Simulation summary

| compound | system | functional | remark | log10 of the forward rate constant in s⁻¹ (200 °C) | log10 of the forward rate constant in s⁻¹ (300 °C) | log10 of the forward rate constant in s⁻¹ (400 °C) |
|---|---|---|---|---|---|---|
| reaction Ir(CH2CHCHCH2)(Cp)* → Ir(cyclo[CCHCHCHCH])(CH2CHCHCH2)* + H* on Ir(111) precovered with 1.9 (Cp) per nm² | periodic surface cell of 1.61 square nanometres | harmonic transition-state theory on RPBE//rev-vdW-DF2 | the layer has a lower arrangement that the search missed; may be too fast, as any rise to the separated fragments isn't counted; the reactant is unbound in this method, so this means little | 6.4 | 7.6 | 8.4 |